DFT results

Crystal	Symmetry	System	Theory	Result	expt.
TiMn2Rh	P4/nmm, No. 129	-	r2SCAN	density 7.38 g/cm³; E_hull (compound itself excluded from the hull) 88 meV atom⁻¹; cohesion energy 4.52 eV per atom; DOS(EF) 0.45 per eV per atom	-
Y2NiSiO6	C2/m, No. 12	-	r²SCAN+U	density 5.80 g/cm³; E_hull (compound itself excluded from the hull) 112 meV atom⁻¹	-
KCoO2	P4/nmm, No. 129	-	HSE06	calculated lowest direct bandgap 3.24 eV; density 3.75 g/cm³	density = 3.65 g/cm³ (tetragonal, powder, directly measured, not X-ray density)
CsTlFeCrVO5(PO4)	C2/m, No. 12	-	r²SCAN+U	compression modulus 37 GPa	-
Fe4W2O9	Cc, No. 9	-	r²SCAN+U	density 7.25 g/cm³; E_hull (compound itself excluded from the hull) 86 meV atom⁻¹	-
YFe5P3	Pnma, No. 62	(1 0 1) surface	r2SCAN	γ_surf 1.77 J m⁻²	-
NbPt3Si	I4/mmm, No. 139	-	r2SCAN	volume per atom 15.7 Å³/atom	-
NaMgScWO6	R3	-	r2SCAN	volume per atom 11.3 Å³/atom	-
V3Fe2C2	I4/mmm	-	r2SCAN	shear modulus 139 GPa; Young's modulus 342 GPa	-
RaOs2O6	P212121	-	r2SCAN	density 9.37 g/cm³; E_hull (compound itself excluded from the hull) 14 meV atom⁻¹; cohesion energy 5.51 eV per atom	-
Sr16V8O31	P1, No. 1	-	r²SCAN+U	volume per atom 13.6 Å³/atom	-
V2Mn3Al	P-3m1, No. 164	-	LDA	density 7.20 g/cm³; DOS(EF) 0.94 per eV per atom	-